DFT results

formula; symmetry; system; method; remark; CBM effective mass [m₀]
Zn2HgP6F6; C2/m; -; rVV10; -; 0.18
Mg2MnSe3; Imm2; at 4 GPa; GGA-PBEsol; -; 1.73
SbCl5; P63/mmc; at 1 GPa; r2SCAN+D4; -; 0.38
Cu2CdTiSeS3; P1; -; GGA-PBEsol; -; 0.72
ZrS2; P63mc; -; MVS; -; 0.80
SrPb2SnTe3S; Pm; under uniaxial strain of -2% in the [100] direction; HSE06; -; 0.31
CsNa2SbSe4; I-42m; under uniaxial strain of +1.6% in the [100] direction; PBEsol+D3(BJ); -; 0.37
ordered In0.75Ga0.25Se; P3m1; under uniaxial strain of -2.4% in the [11-20] direction; rev-vdW-DF2; doubtful: the gap is so narrow that the bands may be inverted; 0.06